| formula | case | method | remark | result |
|---|---|---|---|---|
| amorphous InGaZnO4 generated with a cooling rate of 3 K/ps | O atom (neighbours In at 2.07 Å (which has 6 O), In at 2.10 Å (5 O), In at 2.18 Å (5 O)), pristine structure from quench run 2, 1 eV line broadening, absolute energy scale set by the measured peak of ZnO | r2SCAN with a full core hole | such values missed their lab check; a learned potential made the glass | oxygen K-edge XAS onset (0.25 Mb cross-section threshold) 531.43 eV; normalized first moment of the O K-edge XAS spectrum over 528–548 eV 537.81 eV; position of the 1st of 2 absorption peaks at the O K edge 533.0 eV; energy of the 2nd of 2 peaks in the O K-edge XANES 535.9 eV |
| a-Al2O3 slab with 7.2 surface OH per nm² | MoF6 adsorbed on a full inhibitor layer of (dimethylamino)trimethylsilane (bound by SiMe3(NMe2) + H* → SiC3H9* + C2H7N; 2.7 per nm²), less one molecule per cell,, lateral cell area: 1.11 nm² | transition-state theory on HSE06-D3(BJ)//r2SCAN+rVV10 | not checked against measurements; one patch of a glass that a learned potential made; the slab has a lower form; with estimated vibrations | molecular desorption activation energy from the local Arrhenius slope at 400 °C 0.88 eV; log10 of the molecular desorption rate constant in s⁻¹ at 250 °C 9.3; log10 of the molecular desorption rate constant in s⁻¹ at 400 °C 11.2; log10 of the molecular desorption rate constant in s⁻¹ at 550 °C 12.4 |